DFT results

r²SCAN predicts that Cu5Pt7 (#99) has an average DOS within approximately ±0.4 eV of the Fermi level of 0.944 states/eV per atom.